MgCd5S2Te4 (space group P3m1), phosphorus substitutional on tellurium (site 3 of 4), 1-in-12 replacement by PET-OMat-S+D3(BJ) (machine-learned potential) → substitution energy 1.1 eV
CaYRhPd (space group F-43m), Li substituting for Pd, 1 in 8 by r2SCAN (remark: doubtful) → substitution energy 1.3 eV
Sc3GaN4 (space group C2/m), Ge substituting for Ga, 1 in 4 by PBEsol → substitution energy 1.1 eV
calcium pyrotantalate (space group C2/m), molybdenum substitutional on tantalum, 1-in-6 replacement by r2SCAN → substitution energy 3.6 eV
lead diselenide (space group I4/mcm), nitrogen substitutional on selenium, 1-in-16 replacement by HSE06 (remark: doubtful: it includes the strain energy of another functional's geometry) → substitution energy 3.7 eV
NbCu2Zn3 (space group P4/mmm), cadmium substitutional on zinc (14-fold site), 1-in-12 replacement by optPBE-vdW (remark: doubtful: it includes the strain energy of another functional's geometry) → substitution energy 0.4 eV
stannite CZGeS, tungsten substitutional on copper, 1-in-8 replacement by r2SCAN (remark: doubtful: a missing or small moment may come from starting with too little spin, or none) → substitution energy 3.5 eV
C15 TaCo2, iridium substitutional on cobalt, 1-in-16 replacement by MACE-MPA-0 (machine-learned potential) → substitution energy -0.5 eV